DFT results

At the HSE06 hybrid DFT level, a Si vacancy near the interface of SiO2 on 4H-SiC(11-20) (2.3 Å into the 4H-SiC from interface 1) (remark: one site in one model; this method missed its lab check) shows a thermodynamic transition level ε(-2/-3) relative to the 4H-SiC valence band maximum of 3.10 eV.